{"compound": "C2Re5ScSn2", "space_group": "#139", "method": "GGA-PBE", "mass density [g/cm^3]": 13.83, "mean nearest-neighbour (NN) spacing [Å]": 2.264, "lattice parameter a [Å]": 5.868, "length of lattice vector c [Å]": 8.629, "average Re-site bond length (2 nearest neighbors) [Å]": 2.077}
{"compound": "Au2HfLi", "space_group": "#225", "system": "at 2 GPa", "method": "GGA-PBEsol", "mass density [g/cm^3]": 14.40, "mean nearest-neighbour (NN) spacing [Å]": 2.789, "average Hf-site bond length (8 nearest neighbors) [Å]": 2.789}
{"compound": "AuSeSnTe", "space_group": "#160", "method": "GGA-PBE", "mass density [g/cm^3]": 8.494, "mean nearest-neighbour (NN) spacing [Å]": 2.888, "lattice parameter a [Å]": 4.209, "length of lattice vector c [Å]": 19.96, "average Au-site bond length (6 nearest neighbors) [Å]": 2.876}
{"compound": "BaAl2HfO6", "space_group": "P4/mmm", "method": "r²SCAN", "mass density [g/cm^3]": 7.454, "mean nearest-neighbour (NN) spacing [Å]": 1.990, "lattice parameter a [Å]": 3.735, "length of lattice vector c [Å]": 7.439, "average Ba-site bond length (12 nearest neighbors) [Å]": 2.780}
{"compound": "GaCu2Zn", "space_group": "P4/mmm", "method": "GGA-PBE", "mass density [g/cm^3]": 8.125, "mean nearest-neighbour (NN) spacing [Å]": 2.617, "lattice parameter a [Å]": 3.950, "length of lattice vector c [Å]": 3.435, "average Ga-site bond length (12 nearest neighbors) [Å]": 2.676}
{"compound": "GaO4Ta", "space_group": "#141", "method": "GGA-PBEsol", "mass density [g/cm^3]": 7.905, "mean nearest-neighbour (NN) spacing [Å]": 1.844, "lattice parameter a [Å]": 6.427, "length of lattice vector c [Å]": 6.401, "average Ga-site bond length (4 nearest neighbors) [Å]": 1.810}
{"compound": "LaNaO6Ti2", "space_group": "#225", "method": "r²SCAN", "mass density [g/cm^3]": 5.046, "mean nearest-neighbour (NN) spacing [Å]": 2.098, "lattice parameter a [Å]": 7.750, "average Ti-site bond length (6 nearest neighbors) [Å]": 1.937}
{"compound": "Hf3O8Sn", "space_group": "#115", "method": "GGA-PBE", "mass density [g/cm^3]": 9.465, "mean nearest-neighbour (NN) spacing [Å]": 2.055, "lattice parameter a [Å]": 3.593, "length of lattice vector c [Å]": 10.63, "average Sn-site bond length (4 nearest neighbors) [Å]": 2.068}
{"compound": "Mn2PCl", "space_group": "P3m1", "method": "rev-vdW-DF2", "mass density [g/cm^3]": 3.656, "mean nearest-neighbour (NN) spacing [Å]": 2.319, "lattice parameter a [Å]": 3.839, "length of lattice vector c [Å]": 6.274, "average Cl-site bond length (3 nearest neighbors) [Å]": 2.442}
{"compound": "BiSb", "space_group": "#216", "method": "GGA-PBE", "mass density [g/cm^3]": 6.025, "mean nearest-neighbour (NN) spacing [Å]": 3.094, "lattice parameter a [Å]": 7.144, "minimum nearest-neighbour distance for Bi [Å]": 3.094, "measured": "BiSb (R-3m): density 8.392 g/cm³ (284.15 K, specific gravity of Bi-Sb alloy)"}
{"compound": "Ti2Si3C5", "space_group": "P3m1", "method": "r²SCAN", "mass density [g/cm^3]": 3.490, "mean nearest-neighbour (NN) spacing [Å]": 1.922, "lattice parameter a [Å]": 3.176, "length of lattice vector c [Å]": 13.07, "average Ti-site bond length (4 nearest neighbors) [Å]": 2.001}
{"compound": "CdS2Zn", "space_group": "#156", "system": "P3m1 order with 12% unlike pairs", "method": "GGA-PBEsol", "mass density [g/cm^3]": 4.577, "mean nearest-neighbour (NN) spacing [Å]": 2.398, "lattice parameter a [Å]": 3.937, "length of lattice vector c [Å]": 26.15}